Simulation summary

crystal & symmetry & system & functional & remark & ⁶⁷Zn principal hyperfine coupling constant (smallest in magnitude) [MHz] & principal component of A(⁶⁷Zn) with the second-largest absolute value [MHz] & ⁶⁷Zn HFC tensor eigenvalue of greatest magnitude [MHz] \\
\hline
wurtzite ZnO & P63mc & Mg on Zn's site next to a vacancy of Zn, charge 0, spin 1, about C1 symmetry, nucleus: Zn with 4 O at 1.93 to 2.01 Å, 2.01 Å from the atom with the most spin & HSE06 & the isotropic part lacks core polarization & -6.89 & -9.98 & -10.4 \\